Simulation summary

Calculations on Fe₅Li in P4/mmm with PET-OMat-S (machine-learned potential) yield a wavenumber of the lowest-lying optical phonon at the Brillouin zone centre (negative if imaginary) of 59.25 cm⁻¹.
Calculations on GaNTi₂ in R-3m with PBEsol yield a wavenumber of the lowest-lying optical phonon at the Brillouin zone centre (negative if imaginary) of 133.2 cm⁻¹, an ab-plane electron-phonon resistivity at 300 K of 21.85 micro-ohm cm, a phonon-induced electrical resistivity in the c direction at 300 K of 21.49 micro-ohm cm, an e-ph coupling constant of 0.277 and an electron mean free path (EMFP) at 300 K of 8.486 nm.